Simulation summary

| Crystal | Case | Theory | Remark | Result |
|---|---|---|---|---|
| bare monoclinic-phase HfO2 (001) substrate | C atom (bonded to 3 H and C, and to Hf of the surface; one of 2 alike) of intact adsorbed ZnEt2, coverage 0.95 × 10¹⁴ cm⁻² | PBEsol ΔSCF on r2SCAN+rVV10 geometries | not checked against measurements; the surface is metastable, as it has a lower form | core-level C 1s binding-energy shift (relative to C bonded to 3 H and C in gaseous ZnEt2) 0.17 eV |
| (101)-oriented α-cristobalite SiO2 with a single-silanol surface concentration of 4.9 × 10¹⁴ cm⁻² | C atom (in C6H17N2OZr; bonded to 3 H and N; C-N 1.44 Å) of the adsorbed product of the step O-Zr(NEtMe)3* + H2O → O-Zr(NEtMe)2(OH)* + HNEtMe (earlier: Zr(NEtMe)4 binds at O-H and loses NEtMe as HNEtMe), coverage 0.61 × 10¹⁴ cm⁻² | PBEsol ΔSCF on r2SCAN+rVV10 geometries | not checked against measurements; the product may have lower forms | core-level C 1s binding-energy shift (relative to C bonded to 3 H and N in gaseous Zr(NEtMe)4, a mean over 4 such atoms) -0.08 eV |
| clean Ru(0001) surface | C atom (bonded to 3 H and N; one of 8 alike) of intact adsorbed Zr(NMe2)4, coverage 0.99 × 10¹⁴ cm⁻² | RPBE ΔSCF on r2SCAN+rVV10 geometries | not checked against measurements | core-level C 1s binding-energy shift (relative to C bonded to 3 H and N in gaseous Zr(NMe2)4, a mean over 8 such atoms, after adding the adsorbate-free surface's work function) -0.54 eV |
| pristine surface of amorphous Al2O3 | C atom (in C2H5; bonded to 2 H and C, and to Al of the surface) of reacted ZnEt2 (split into C2H5Zn (on O) and C2H5 (on Al)), coverage 0.90 × 10¹⁴ cm⁻² | HSE06 ΔSCF on r2SCAN+rVV10 geometries | not checked against measurements; one small patch, and a learned potential made the glass; other products may be lower | core-level C 1s binding-energy shift (relative to C bonded to 2 H, C and Zn in gaseous ZnEt2) -0.44 eV |
| bare W(110) | C atom (in C8H13Pt; bonded to H, 2 C and Pt) of reacted Pt(MeCp)Me3 (split into C8H13Pt (on W) and CH3 (on W)), coverage 0.88 per nm² | r2SCAN ΔSCF on r2SCAN+rVV10 geometries | not checked against measurements; other products may be lower | core-level C 1s binding-energy shift (relative to C bonded to H, 2 C and Pt in gaseous Pt(MeCp)Me3, C-C 1.43 Å, C-Pt 2.33 Å, after adding the adsorbate-free surface's work function) -0.70 eV; initial-state part of the C 1s shift (relative to C bonded to H, 2 C and Pt in gaseous Pt(MeCp)Me3, C-C 1.43 Å, C-Pt 2.33 Å, after adding the adsorbate-free surface's work function) 1.46 eV; final-state (screening) part of the C 1s shift (relative to C bonded to H, 2 C and Pt in gaseous Pt(MeCp)Me3, C-C 1.43 Å, C-Pt 2.33 Å, after adding the adsorbate-free surface's work function) -2.16 eV |
| Mo(110) with half a monolayer of O adsorbed at three-fold hollows in a (2×1) pattern | C atom (bonded to 2 H and 2 C; one of 2 alike) of intact adsorbed BuNH2, coverage 0.89 × 10¹⁴ cm⁻² | PBEsol ΔSCF on r2SCAN+rVV10 geometries | not checked against measurements; the hole is probably overscreened in this small cell | core-level C 1s binding-energy shift (relative to C bonded to 2 H and 2 C in gaseous BuNH2, a mean over 2 such atoms, after adding the adsorbate-free surface's work function) -0.32 eV |
| bare β-Si3N4(0001) | C atom (bonded to H and 2 C, and to Si of the surface) of intact adsorbed hexafluoroacetylacetone (enol), coverage 0.67 per nm² | r2SCAN ΔSCF on r2SCAN+rVV10 geometries | not checked against measurements; the surface is metastable, as it has a lower form; at best metastable, as a reacted form is lower | core-level C 1s binding-energy shift (relative to C bonded to H and 2 C in gaseous Hhfac) -1.01 eV; initial-state part of the C 1s shift (relative to C bonded to H and 2 C in gaseous Hhfac) 0.54 eV; final-state (screening) part of the C 1s shift (relative to C bonded to H and 2 C in gaseous Hhfac) -1.55 eV |
| Ge(100)-(2×1), with one H on each dimer atom | C atom (in C6H18HfN3; bonded to 3 H and N; one of 6 alike) of the adsorbed product of the step Ge-H* + Hf(NMe2)4 → Ge-Hf(NMe2)3* + HNMe2, coverage 0.78 per nm² | r2SCAN ΔSCF on r2SCAN+rVV10 geometries | not checked against measurements; the product may have lower forms | core-level C 1s binding-energy shift (relative to C bonded to 3 H and N in gaseous Hf(NMe2)4, a mean over 8 such atoms) -0.01 eV; initial-state part of the C 1s shift (relative to C bonded to 3 H and N in gaseous Hf(NMe2)4, a mean over 8 such atoms) 0.97 eV; final-state (screening) part of the C 1s shift (relative to C bonded to 3 H and N in gaseous Hf(NMe2)4, a mean over 8 such atoms) -0.98 eV |
| SiO2-covered 4H-SiC(1-100) | C atom (bonded to 4 Si at 1.89 to 1.99 Å; 3.0 Å from the defect's centre; 1.9 Å into the 4H-SiC from the interface) at a C vacancy (charge 0; 3.7 Å into the 4H-SiC from the interface) in a stack | r2SCAN ΔSCF on HSE06 geometries | atoms' shifts narrowly missed their lab check; one small model of the interface | core-level C 1s binding-energy shift (relative to the same atom without the defect) 0.18 eV |